Computed values

HgIn₄Ir₂Zn (space group #84) (temperature: 600, bands: hse06, carriers: holes, doping: 19) was studied in AMSET without the carriers' screening of phonons (r2SCAN's bands fitted to HSE06's, with spin-orbit coupling), where its AMSET-predicted Seebeck coefficient α at n_h = 10¹⁹ cm⁻³ and T = 600 K equals 305 μV/K, its peak thermoelectric power factor (PF) for holes calculated with AMSET at 600 K equals 32.6 μW/(cm K²), its maximum p-type power factor along the best axis at 600 K from AMSET equals 43.6 μW/(cm K²), its p-type power factor anisotropy at 600 K (AMSET, best-axis peak over worst-axis value at the same doping) equals 1.7 and its peak p-type ZT at 600 K with an assumed lattice thermal conductivity equals 1.03.
HfInLiPd (space group #216) (temperature: 600, bands: hse06, carriers: holes, doping: 19) was studied in AMSET without the carriers' screening of phonons (r2SCAN's bands fitted to HSE06's, with spin-orbit coupling), where its AMSET-predicted Seebeck coefficient α at n_h = 10¹⁹ cm⁻³ and T = 600 K equals 470 μV/K, its peak thermoelectric power factor (PF) for holes calculated with AMSET at 600 K equals 91.6 μW/(cm K²), its maximum p-type power factor along the best axis at 600 K from AMSET equals 91.6 μW/(cm K²), its p-type power factor anisotropy at 600 K (AMSET, best-axis peak over worst-axis value at the same doping) equals 1.0 and its peak p-type ZT at 600 K with an assumed lattice thermal conductivity equals 1.97.
Within AMSET without the carriers' screening of phonons (r2SCAN's bands fitted to HSE06's, with spin-orbit coupling), kesterite Cu₂SiTe₄Zn (temperature: 600, bands: hse06, carriers: holes, doping: 19) is found to have an AMSET-predicted Seebeck coefficient α at n_h = 10¹⁹ cm⁻³ and T = 600 K of 352 μV/K.
As₃Hg₄P₅ (space group #1) (temperature: 600, bands: hse06, carriers: holes, doping: 19) was studied in AMSET without the carriers' screening of phonons (r2SCAN's bands fitted to HSE06's, with spin-orbit coupling), where its AMSET-predicted Seebeck coefficient α at n_h = 10¹⁹ cm⁻³ and T = 600 K equals 417 μV/K, its peak thermoelectric power factor (PF) for holes calculated with AMSET at 600 K equals 25.3 μW/(cm K²), its maximum p-type power factor along the best axis at 600 K from AMSET equals 34.4 μW/(cm K²), its p-type power factor anisotropy at 600 K (AMSET, best-axis peak over worst-axis value at the same doping) equals 1.7 and its peak p-type ZT at 600 K with an assumed lattice thermal conductivity equals 0.94.
Within AMSET without the carriers' screening of phonons (r2SCAN's bands fitted to HSE06's, with spin-orbit coupling), Cu3TaTe4 (space group P-43m) (temperature: 600, bands: hse06, carriers: holes, doping: 19) is found to have an AMSET-predicted Seebeck coefficient α at n_h = 10¹⁹ cm⁻³ and T = 600 K of 365 μV/K.
Within AMSET without the carriers' screening of phonons (r2SCAN's bands fitted to HSE06's, with spin-orbit coupling), Rb2In6As4Se (space group Fmm2) (temperature: 600, bands: hse06, carriers: holes, doping: 19) is found to have an AMSET-predicted Seebeck coefficient α at n_h = 10¹⁹ cm⁻³ and T = 600 K of 428 μV/K, a peak thermoelectric power factor (PF) for holes calculated with AMSET at 600 K of 4.6 μW/(cm K²), a maximum p-type power factor along the best axis at 600 K from AMSET of 5.9 μW/(cm K²), a p-type power factor anisotropy at 600 K (AMSET, best-axis peak over worst-axis value at the same doping) of 1.5 and a peak p-type ZT at 600 K with an assumed lattice thermal conductivity of 0.25.
Cu3Au3Nb2Se8 (space group R3m) (temperature: 600, bands: hse06, carriers: holes, doping: 19) was studied in AMSET without the carriers' screening of phonons (r2SCAN's bands fitted to HSE06's, with spin-orbit coupling), where its AMSET-predicted Seebeck coefficient α at n_h = 10¹⁹ cm⁻³ and T = 600 K equals 484 μV/K, its peak thermoelectric power factor (PF) for holes calculated with AMSET at 600 K equals 30.9 μW/(cm K²), its maximum p-type power factor along the best axis at 600 K from AMSET equals 34.1 μW/(cm K²), its p-type power factor anisotropy at 600 K (AMSET, best-axis peak over worst-axis value at the same doping) equals 1.4 and its peak p-type ZT at 600 K with an assumed lattice thermal conductivity equals 1.17.
Within AMSET without the carriers' screening of phonons (r2SCAN's bands fitted to HSE06's, with spin-orbit coupling), AgInTe2 (space group I-42d) (temperature: 600, bands: hse06, carriers: holes, doping: 19) is found to have an AMSET-predicted Seebeck coefficient α at n_h = 10¹⁹ cm⁻³ and T = 600 K of 358 μV/K and a p-type power factor anisotropy at 600 K (AMSET, best-axis peak over worst-axis value at the same doping) of 1.0.